First-principles data

LiTaO3 [P4/mbm]
functional: DFT-PBE
relative total energy (R3c phase taken as zero): 89.82 meV/atom

LiNbO3 [Pnma]
functional: SevenNet-l3i5 (machine-learned potential)
relative total energy (R3c phase taken as zero): 79.26 meV/atom